Within G0W0@r2SCAN + r2SCAN+rVV10 relaxation energies, Sn$_{Se}$ in cristobalite-like GeSe$_{2}$ in I-42d (remark: not converged with the cell's size; not checked against measurements) is found to have a (0/+2) level relative to the valence band maximum of 0.67 eV.
Within r²SCAN, the Vac$_{N}$–Al$_{Si}$ complex in β-Si$_{3}$N$_{4}$ in P6$_{3}$/m (most stable configuration of each charge state) (remark: not checked against measurements) is found to have a (0/+2) level relative to the valence band maximum of 0.31 eV, a shift per unit pressure of the (+2/0) defect level measured from the valence band edge, E$_{T}$ − E$_{V}$ of -30 meV/GPa and a pressure coefficient of E$_{C}$ − ε(+2/0) of 44 meV/GPa.
Within DD-r2SCAN, a vacancy of O next to a vacancy of Zn in wurtzite ZnO in P63mc (in its lowest form at each charge) (remark: not checked against measurements) is found to have a (0/+1) level relative to the valence band maximum of 0.96 eV, a shift per unit pressure of the (+1/0) defect level measured from the valence band edge, E$_{T}$ − E$_{V}$ of -18 meV/GPa and a pressure coefficient of E$_{C}$ − ε(+1/0) of 34 meV/GPa.
As on O's site in monoclinic HfO2 in P21/c (on the O site with 4 Hf neighbours at a mean 2.20 Å, net spin 1 μB at charge +4 and 0 μB at charge +3) was studied in DD-r2SCAN (remark: it has rearranged away from the named sites; one charge is never the lowest (negative U); an unsure charge correction), where its (+3/+4) level relative to the valence band maximum equals 1.92 eV and its (+3/+4) level's depth below the conduction band minimum equals 4.66 eV.
Within dielectric-dependent range-separated hybrid r2SCAN, Cr on W's site in free-standing monolayer 2H-WS2 (remark: a charge is only barely stable; such values missed their lab check) is found to have a (0/+1) level relative to the valence band maximum of 0.09 eV, a (0/+1) level's depth below the conduction band minimum of 2.84 eV and a Fermi-level position of the +1/0 charge-state transition, with the vacuum level as zero of -6.34 eV.
Within r2SCAN with HSE06 band edges, Ag on Si's site in Si2ON2 in Cmc21 (remark: less sure for a partly filled d or f shell; the host's gap may be too narrow) is found to have a (0/+1) level relative to the valence band maximum of 0.58 eV, a (0/+1) level's depth below the conduction band minimum of 6.04 eV, a (-1/0) level relative to the valence band maximum of 1.77 eV, a (-1/0) level's depth below the conduction band minimum of 4.85 eV, a (-2/-1) level relative to the valence band maximum of 3.04 eV and a (-2/-1) level's depth below the conduction band minimum of 3.57 eV.
As$_{i}$ in α-Al$_{2}$O$_{3}$ was studied in DD-RSH-CAM (remark: a lower state may be missing; the guest may have taken a host atom's site; the host's gap may be too wide; this method missed its lab check), where its (-3/-1) level relative to the valence band maximum equals 7.17 eV and its (-3/-1) level's depth below the conduction band minimum equals 2.81 eV.
Within DD-r2SCAN, Pt$_{Ga}$ in Ga1 In1 O4 Zn1 in P2/m (no cation disorder, net spin moment per supercell 1 μB in charge state +2 and 0 μB in charge state +1) is found to have a (+1/+2) level relative to the valence band maximum of 0.91 eV and a (+1/+2) level's depth below the conduction band minimum of 3.17 eV.
Within HSE, C$_{i}$ in beta-Ga$_{2}$O$_{3}$ (net magnetization 1 μB (q = +3), 0 μB (q = +2), metastable geometry for q = +2) (remark: one charge is never the lowest (negative U)) is found to have a (+2/+3) level relative to the valence band maximum of 2.23 eV and a (+2/+3) level's depth below the conduction band minimum of 1.98 eV.
Within r²SCAN, an interstitial Mg in 42% H a-SiC:H (mean over the most stable site of each cell) (remark: not checked against measurements; the glass is a bond-switching model) is found to have a (0/+2) level relative to the valence band maximum of 0.57 eV.
the nitrogen-on-oxygen substitutional defect in amorphous indium-gallium-zinc oxide (In:Ga:Zn molar ratio of 3:1:2) (at an O site originally bonded to Zn at 1.94 Å, Ga at 1.95 Å, Zn at 2.06 Å, In at 2.24 Å) was studied in HSE (remark: a learned potential made the glass; not checked against measurements, and a related check on crystals missed; one site in one model; may include the glass's own relaxation), where its (-1/+1) level relative to the valence band maximum equals 1.35 eV.
Within rev-vdW-DF2, O interstitial inside the layer of free-standing monolayer 2H-MoTe$_{2}$ (remark: such values missed their lab check) is found to have a (0/+1) level relative to the valence band maximum of -0.20 eV, a (0/+1) level's depth below the conduction band minimum of 1.31 eV, a Fermi-level position of the +1/0 charge-state transition, with the vacuum level as zero of -5.28 eV, a (-1/0) level relative to the valence band maximum of 1.31 eV, a (-1/0) level's depth below the conduction band minimum of -0.21 eV and a Fermi-level position of the 0/-1 charge-state transition, with the vacuum level as zero of -3.77 eV.
an extra Sn atom in fluorosilicate glass (SiOF) with 7% F (mean over cells' lowest sites) was studied in r2SCAN+rVV10 on r2SCAN geometries (remark: not checked against measurements; the glass is a bond-switching model), where its (+1/+2) level relative to the valence band maximum equals 2.29 eV and its (0/+1) level relative to the valence band maximum equals 3.83 eV.
Within HSE, interstitial N in tetragonal BaTiO3 in P4mm (remark: the perfect host is probably unstable at 0 K; a lower state may be missing; the host's gap is unsure; this method missed its lab check) is found to have a (+2/+3) level relative to the valence band maximum of 1.30 eV, a (+2/+3) level's depth below the conduction band minimum of 2.06 eV, a (0/+2) level relative to the valence band maximum of 1.91 eV, a (0/+2) level's depth below the conduction band minimum of 1.46 eV, a (-1/0) level relative to the valence band maximum of 2.41 eV and a (-1/0) level's depth below the conduction band minimum of 0.96 eV.
Vac$_{O}$ in zircon-type HfSiO$_{4}$ (most stable configuration of each charge state) was studied in HSE (remark: not checked against measurements), where its (0/+2) level relative to the valence band maximum equals 3.36 eV, its shift per unit pressure of the (+2/0) defect level measured from the valence band edge, E$_{T}$ − E$_{V}$ equals -17 meV/GPa and its pressure coefficient of E$_{C}$ − ε(+2/0) equals 42 meV/GPa.
The F$_{O}$–Al$_{Hf}$ complex in Hf1 O4 Zr1 in Pc (alloy with ordered site occupancies, energetically preferred defect structure taken separately for each charge) was studied in DD-r2SCAN (remark: not checked against measurements), where its (-1/0) level relative to the valence band maximum equals 5.85 eV, its shift per unit pressure of the (0/-1) defect level measured from the valence band edge, E$_{T}$ − E$_{V}$ equals 19 meV/GPa and its pressure coefficient of E$_{C}$ − ε(0/-1) equals -6 meV/GPa.